Task: estimate the DFT-r2SCAN result for the (110) surface of Ca2Zn3Ge [Pmc21] (7.6 Å film).
Answer: mean NN distance 2.669 Å, distance between the top and bottom atomic planes of the slab 6.479 Å and min. internuclear distance 2.431 Å

Task: estimate the DFT-r2SCAN result for the (10-10) surface of Y3CuGa2Al3 [P-62m] (6.0 Å film).
Answer: mean NN distance 2.735 Å, distance between the top and bottom atomic planes of the slab 4.849 Å and min. internuclear distance 2.661 Å

Task: estimate the DFT-r2SCAN result for TiNi$_8$(1 0 0) surface [I4/mmm, tetragonal] (11.1 Å thick film).
Answer: mean NN distance 2.443 Å, distance between the top and bottom atomic planes of the slab 9.864 Å and min. internuclear distance 2.390 Å

Task: estimate the DFT-r2SCAN result for CuAu$_5$Sn$_4$(1 1 0) surface [I4, tetragonal] (5.9 Å thick film).
Answer: mean NN distance 2.687 Å, distance between the top and bottom atomic planes of the slab 4.310 Å and min. internuclear distance 2.554 Å

Task: estimate the DFT-r2SCAN result for SrMg$_2$Ag$_4$(1 0 0) surface [I4/mmm, tetragonal] (14.3 Å thick film).
Answer: mean NN distance 2.835 Å, distance between the top and bottom atomic planes of the slab 13.37 Å and min. internuclear distance 2.736 Å

Q: What does DFT-r2SCAN give for the (100) surface of Pt2CuZn [I4/mmm] (7.9 Å film)?
A: The mean NN distance is 2.611 Å, the distance between the top and bottom atomic planes of the slab is 5.998 Å and the min. internuclear distance is 2.588 Å.

Q: What does DFT-r2SCAN give for the (11-20) surface of In5P3As2 [R-3m] (5.8 Å film)?
A: The mean NN distance is 2.596 Å, the distance between the top and bottom atomic planes of the slab is 4.965 Å and the min. internuclear distance is 2.174 Å.

Q: What does DFT-PBEsol give for a (101) surface slab of BaCo$_2$N$_2$ (thickness t ≈ 8 Å (ordered-cell indices), Fe substitution at the outermost Co sites)?
A: The mean NN distance is 1.968 Å, the vertical height h between the lowest and highest atoms is 6.042 Å and the nearest-neighbor distance between a substituted site and the rest of the film is 1.665 Å.

Q: What does DFT-PBEsol give for the (100) surface of Na2CdGeO4 [I-4] (10.3 Å film)?
A: The mean NN distance is 1.939 Å, the distance between the top and bottom atomic planes of the slab is 9.615 Å and the min. internuclear distance is 1.733 Å.

Q: What does DFT-r2SCAN give for the (110) surface of MgScHfFe [P4mm] (4.3 Å film)?
A: The mean NN distance is 2.584 Å, the distance between the top and bottom atomic planes of the slab is 2.289 Å and the min. internuclear distance is 2.414 Å.

Task: estimate the DFT-r2SCAN result for TiW$_2$NbO$_8$(0 1 0) surface [Cmm2, orthorhombic] (6.9 Å thick film).
Answer: mean NN distance 1.908 Å, distance between the top and bottom atomic planes of the slab 7.059 Å and min. internuclear distance 1.788 Å

Task: estimate the DFT-r2SCAN result for the (11-20) surface of NiCuSb2 [P-3m1] (4.0 Å film).
Answer: mean NN distance 2.467 Å, distance between the top and bottom atomic planes of the slab 2.343 Å and min. internuclear distance 2.449 Å

Q: What does DFT-r2SCAN give for Pd$_2$Se$_3$(0 1 0) surface [Pbcn, orthorhombic] (6.5 Å thick film)?
A: The mean NN distance is 2.447 Å, the distance between the top and bottom atomic planes of the slab is 5.704 Å and the min. internuclear distance is 2.425 Å.

Q: What does DFT-PBEsol give for NbMnFeAl(1 1 0) surface [F$\bar{4}$3m, cubic] (6.2 Å thick film)?
A: The mean NN distance is 2.487 Å, the distance between the top and bottom atomic planes of the slab is 4.380 Å and the min. internuclear distance is 2.420 Å.

Q: What does DFT-r2SCAN give for Y$_2$Sc$_2$AlN$_5$(1 0 0) surface [C2/m, monoclinic] (14.1 Å thick film)?
A: The mean NN distance is 2.141 Å, the distance between the top and bottom atomic planes of the slab is 12.82 Å and the min. internuclear distance is 1.852 Å.

Task: estimate the DFT-r2SCAN result for ScTi$_4$Rh$_5$(1 1 0) surface [P4/mmm, tetragonal] (8.4 Å thick film).
Answer: mean NN distance 2.575 Å, distance between the top and bottom atomic planes of the slab 6.761 Å and min. internuclear distance 2.444 Å

Task: estimate the DFT-r2SCAN result for a (11-20)-oriented Ga2ZnPdSc4 surface [R-3m, rhombohedral] (11.7 Å thick).
Answer: mean NN distance 2.793 Å, distance between the top and bottom atomic planes of the slab 9.636 Å and min. internuclear distance 2.630 Å

Q: What does DFT-r2SCAN give for the (010) surface of Sc3SbSe2 [C2/c] (5.9 Å film)?
A: The mean NN distance is 2.710 Å, the distance between the top and bottom atomic planes of the slab is 4.504 Å and the min. internuclear distance is 2.606 Å.

Task: estimate the DFT-HSE06 result for Zn$_3$SeTe$_2$(10$\bar{1}$0) surface [P6$_3$mc, hexagonal] (10.9 Å thick film).
Answer: mean NN distance 2.527 Å, distance between the top and bottom atomic planes of the slab 9.227 Å and min. internuclear distance 2.336 Å

Q: What does DFT-r2SCAN give for Y$_3$ZnAl$_2$(10$\bar{1}$0) surface [P$\bar{3}$m1, trigonal] (4.4 Å thick film)?
A: The mean NN distance is 2.963 Å, the distance between the top and bottom atomic planes of the slab is 3.011 Å and the min. internuclear distance is 2.888 Å.

Q: What does DFT-r2SCAN give for the (110) surface of Nb2WMo8 [C2/m] (9.3 Å film)?
A: The mean NN distance is 2.583 Å, the distance between the top and bottom atomic planes of the slab is 8.537 Å and the min. internuclear distance is 2.473 Å.

Q: What does DFT-r2SCAN give for Au$_3$Cu$_2$(1 1 0) surface [I4/mmm, tetragonal] (8.0 Å thick film)?
A: The mean NN distance is 2.640 Å, the distance between the top and bottom atomic planes of the slab is 6.109 Å and the min. internuclear distance is 2.624 Å.

Task: estimate the rev-vdW-DF2 result for a (001) surface slab of lead chloride (~9 Å thick, outermost Cl replaced by F).
Answer: mean NN distance 2.617 Å, vertical height h between the lowest and highest atoms 6.264 Å and nearest-neighbor distance between a substituted site and the rest of the film 2.440 Å

Q: What does DFT-r2SCAN give for Ru$_2$BiO$_6$(11$\bar{2}$0) surface [P$\bar{3}$1m, trigonal] (10.4 Å thick film)?
A: The mean NN distance is 1.935 Å, the distance between the top and bottom atomic planes of the slab is 9.515 Å and the min. internuclear distance is 1.779 Å.